Calculated properties

DFT (r2SCAN) run on NbRuIrCo in Pmmm, at 4.5 GPa finished: d_max from Ru to its first coordination shell = 2.690 Å, volumetric change = -1.479 %
DFT (r2SCAN) run on IrNiRu₂Sr₂As₄ in C222, -2.4% biaxial strain parallel to (010) finished: d_max from Ru to its first coordination shell = 2.403 Å, strain perpendicular to the (010) plane = 3.121 %